First-principles data

Q: What does r²SCAN+rVV10 give for one CO molecule on free-standing monolayer h-BN with a pyrene-shaped 16-atom pore (four fused rings) whose 10 edge atoms are each terminated by one H (at the top of the barrier to passing through, sides of the relaxed defect inequivalent, one called upper)?
A: The calculated gap between the highest occupied and lowest unoccupied states at Γ for a sheet supercell of 122 atoms is 3.70 eV.